DFT results

amorphous SiO2 with 4.1 OH per nm², O atom (bonded to C and Hf; one of 3 alike) of intact adsorbed Hf(OMe)4, coverage 0.69 per nm²
functional: r²SCAN ΔSCF on r²SCAN+rVV10 geometries
remark: its lab check passed, but had no case like this; one small patch, and a learned potential made the glass; the surface is metastable, as it has a lower form
O 1s binding energy (referenced to the vacuum level of the adsorbate-free surface, calibrated to one measured line): 536.79 eV
O 1s chemical shift referenced to the substrate's own O 1s line: -1.42 eV
O 1s XPS shift due to initial-state effects, measured from the substrate's own peak: -0.74 eV
final-state (screening) contribution to the O 1s binding energy shift from the substrate line: -0.68 eV